Task: estimate the r²SCAN result for VCr$_{2}$Pd$_{8}$ (C2/m, No. 12).
Answer: (ρλ)_max (worst transport axis) 21.8 ×10⁻¹⁶ Ω m²

Task: estimate the r2SCAN+U result for Na$_{2}$CaMnF$_{6}$ (R3, No. 146).
Answer: conduction-band effective mass 0.58 mₑ

Task: estimate the r2SCAN+rVV10 shifted to the HSE06 gap result for BaAgSbSe$_{3}$ (P2$_{1}$/m, No. 11).
Answer: calculated excess of the optical onset over the energy gap 0.23 eV, energy at which direct absorption first reaches 10 per micrometre 2.37 eV, α$_{dir}$(589 nm) 3.3 per μm and ideal solar conversion efficiency of a 0.5 micron thick PV cell without phonon-assisted absorption 24.2 %

Q: What does r²SCAN give for VRh$_{3}$Zn$_{2}$ (Cmmm, No. 65)?
A: The mean net atomic charge of V from Bader analysis is 1.30 e, the mean net atomic charge of Rh from Bader analysis is -0.70 e and the mean net atomic charge of Zn from Bader analysis is 0.40 e.

Q: What does r²SCAN give for Hf$_{5}$ZnIn$_{4}$ (P4/mmm, No. 123)?
A: The Hf 5d electron count per atom (filled states) is 3.2, the Hf 5d-band center vs. E$_{F}$ (occupied states) is -1.81 eV, the Zn 3d electron count per atom (filled states) is 9.9, the Zn 3d-band center vs. E$_{F}$ (occupied states) is -7.30 eV, the In 5s electron count per atom (filled states) is 1.0 and the In 5s-band center vs. E$_{F}$ (occupied states) is -6.39 eV.

Task: estimate the r2SCAN+U result for Mn3OF5 (Cmmm).
Answer: main component V$_{zz}$ of the EFG tensor at O -9.77 ×10²¹ V/m², oxygen electric field gradient (EFG) asymmetry parameter 0.19, magnitude of the O quadrupole coupling constant 6.05 MHz and highest NQR transition frequency for O 1.80 MHz

Q: What does r2SCAN+rVV10 give for NaMg$_{4}$Bi$_{3}$ (R$\bar{3}$m, No. 166)?
A: The main component V$_{zz}$ of the EFG tensor at Na is -0.042 ×10²¹ V/m², the sodium electric field gradient (EFG) asymmetry parameter is 0.00, the magnitude of the Na quadrupole coupling constant is 0.106 MHz and the highest NQR transition frequency for Na is 0.053 MHz.

Q: What does r²SCAN give for V3ZnC2 (P63/mmc)?
A: The mean atomic volume is 10.9 A^3/atom.